DFT results

r2SCAN meta-GGA gives calcium lutetium ruthenium oxide (Ca₂LuRuO₆) [P2₁/c, No. 14] a largest altermagnetic splitting of 0.17 eV, a mean altermagnetic splitting of 0.028 eV and a lead of the best altermagnetic order over the best other of 0.0 meV per magnetic atom.
r2SCAN+rVV10 predicts that orthorhombic perovskite NaFeF₃ has a largest altermagnetic splitting of 0.01 eV, a mean altermagnetic splitting of 0.002 eV and a lead of the best altermagnetic order over the best other of 6.3 meV per magnetic atom.
r2SCAN meta-GGA gives Cu₂Mn₂SiTe₅ [C2, No. 5] a largest altermagnetic splitting of 0.29 eV, a mean altermagnetic splitting of 0.031 eV and a lead of the best altermagnetic order over the best other of 2.7 meV per magnetic atom.
r2SCAN meta-GGA predicts that barium nickel ruthenium oxide (Ba₃NiRu₂O₉) [P6₃/mmc, No. 194] has a largest altermagnetic splitting of 0.05 eV and a lead of the best altermagnetic order over the best other of 7.5 meV per magnetic atom.
r2SCAN meta-GGA gives RbFeO2 [I-42d] a largest altermagnetic splitting of 0.09 eV and a lead of the best altermagnetic order over the best other of 99.0 meV per magnetic atom.
r2SCAN+U predicts that bismuth iron oxide (BiFeO₄) [I4₁md, No. 109] has a largest altermagnetic splitting of 0.49 eV, a mean altermagnetic splitting of 0.090 eV and a lead of the best altermagnetic order over the best other of 33.2 meV per magnetic atom.
r2SCAN+U gives Co₂(PO₄)(OH) [Cc, No. 9] a largest altermagnetic splitting of 0.20 eV, a mean altermagnetic splitting of 0.048 eV and a lead of the best altermagnetic order over the best other of 5.3 meV per magnetic atom.
r2SCAN meta-GGA predicts that calcium manganese osmium oxide (Ca₂MnOsO₆) [P2₁/c, No. 14] has a largest altermagnetic splitting of 0.10 eV, a mean altermagnetic splitting of 0.023 eV and a lead of the best altermagnetic order over the best other of 17.6 meV per magnetic atom.
r2SCAN+rVV10 predicts that potassium hafnium manganese arsenide (K₄HfMn₂As₄) [I4̄2m, No. 121] has a largest altermagnetic splitting of 0.91 eV, a mean altermagnetic splitting of 0.299 eV and a lead of the best altermagnetic order over the best other of 0.9 meV per magnetic atom.
r2SCAN+U+rVV10 predicts that CsMo₂I₂Br₅ [I4₁/amd, No. 141] has a largest altermagnetic splitting of 0.25 eV, a mean altermagnetic splitting of 0.062 eV and a lead of the best altermagnetic order over the best other of 4.4 meV per magnetic atom.
r2SCAN+U predicts that iron oxide (FeO) [I4₁/acd, No. 142] has a largest altermagnetic splitting of 1.23 eV, a mean altermagnetic splitting of 0.386 eV and a lead of the best altermagnetic order over the best other of 13.8 meV per magnetic atom.
r2SCAN+U+rVV10 gives VBr3 [Fddd] a largest altermagnetic splitting of 0.15 eV and a mean altermagnetic splitting of 0.034 eV.
r2SCAN+rVV10 gives FeSbO₄ [I4₁md, No. 109] a largest altermagnetic splitting of 0.75 eV and a mean altermagnetic splitting of 0.198 eV.
r2SCAN+U predicts that Ge2V3O10 [P42/mnm] has a largest altermagnetic splitting of 0.12 eV, a mean altermagnetic splitting of 0.019 eV and a lead of the best altermagnetic order over the best other of 1.3 meV per magnetic atom.
r2SCAN+U predicts that Fe(OH)₂F [Cc, No. 9] has a largest altermagnetic splitting of 0.20 eV, a mean altermagnetic splitting of 0.048 eV and a lead of the best altermagnetic order over the best other of 38.9 meV per magnetic atom.
r2SCAN+U predicts that Co2OCl2 [Fddd] has a largest altermagnetic splitting of 0.33 eV, a mean altermagnetic splitting of 0.074 eV and a lead of the best altermagnetic order over the best other of 18.6 meV per magnetic atom.
r2SCAN+rVV10 gives CoCO3 [R-3c] a largest altermagnetic splitting of 0.13 eV and a lead of the best altermagnetic order over the best other of 4.6 meV per magnetic atom.
r2SCAN+U gives copper cobalt fluoride (CuCoF₃) [R3̄c, No. 167] a largest altermagnetic splitting of 0.02 eV and a lead of the best altermagnetic order over the best other of 6.6 meV per magnetic atom.
r2SCAN+U predicts that 2H-CuFeO2 [P63/mmc] has a largest altermagnetic splitting of 0.15 eV and a lead of the best altermagnetic order over the best other of 2.8 meV per magnetic atom.
r2SCAN meta-GGA predicts that chalcocyanite (CuSO₄) has a largest altermagnetic splitting of 0.14 eV, a mean altermagnetic splitting of 0.019 eV and a lead of the best altermagnetic order over the best other of 1.5 meV per magnetic atom.
r2SCAN+U gives indium molybdenum fluoride (InMoF₄) [I4₁md, No. 109] a largest altermagnetic splitting of 0.17 eV, a mean altermagnetic splitting of 0.049 eV and a lead of the best altermagnetic order over the best other of 11.6 meV per magnetic atom.
r2SCAN+U predicts that YbCrO3 [Pnma] has a largest altermagnetic splitting of 0.13 eV, a mean altermagnetic splitting of 0.016 eV and a lead of the best altermagnetic order over the best other of 0.3 meV per magnetic atom.
r2SCAN+rVV10 predicts that Tl₂CuMnFeS₄ [P4₂22, No. 93] has a largest altermagnetic splitting of 0.34 eV, a mean altermagnetic splitting of 0.043 eV and a lead of the best altermagnetic order over the best other of 2.5 meV per magnetic atom.
r2SCAN+U+rVV10 predicts that sodium manganese chloride (Na₂MnCl₄) [Pbam, No. 55] has a largest altermagnetic splitting of 0.03 eV, a mean altermagnetic splitting of 0.003 eV and a lead of the best altermagnetic order over the best other of 0.0 meV per magnetic atom.
r2SCAN+U predicts that VF2 [Pbcn] has a largest altermagnetic splitting of 0.06 eV, a mean altermagnetic splitting of 0.006 eV and a lead of the best altermagnetic order over the best other of 0.1 meV per magnetic atom.
r2SCAN+U gives iron palladium fluoride (FePdF₅) [C222₁, No. 20] a largest altermagnetic splitting of 0.22 eV, a mean altermagnetic splitting of 0.041 eV and a lead of the best altermagnetic order over the best other of 6.8 meV per magnetic atom.
r2SCAN+U predicts that LTO Nd₂NiO₄ has a largest altermagnetic splitting of 0.10 eV, a mean altermagnetic splitting of 0.013 eV and a lead of the best altermagnetic order over the best other of -0.1 meV per magnetic atom.
r2SCAN meta-GGA predicts that Co2SnSe4 [Pmn21] has a largest altermagnetic splitting of 0.21 eV, a mean altermagnetic splitting of 0.031 eV and a lead of the best altermagnetic order over the best other of 8.3 meV per magnetic atom.
r2SCAN meta-GGA gives NaMn2SbPo [I41md] a largest altermagnetic splitting of 0.54 eV, a mean altermagnetic splitting of 0.189 eV and a lead of the best altermagnetic order over the best other of 0.8 meV per magnetic atom.
r2SCAN+U gives dysprosium nickel oxide (Dy₂NiO₄) [Cmce, No. 64] a largest altermagnetic splitting of 0.03 eV, a mean altermagnetic splitting of 0.004 eV and a lead of the best altermagnetic order over the best other of -0.2 meV per magnetic atom.
r2SCAN meta-GGA predicts that manganese oxide (MnO₂) [Pbcn, No. 60] has a largest altermagnetic splitting of 0.29 eV, a mean altermagnetic splitting of 0.050 eV and a lead of the best altermagnetic order over the best other of 0.5 meV per magnetic atom.
r2SCAN+U predicts that tin molybdenum fluoride (SnMoF₅) [C2/c, No. 15] has a largest altermagnetic splitting of 0.25 eV, a mean altermagnetic splitting of 0.050 eV and a lead of the best altermagnetic order over the best other of -0.1 meV per magnetic atom.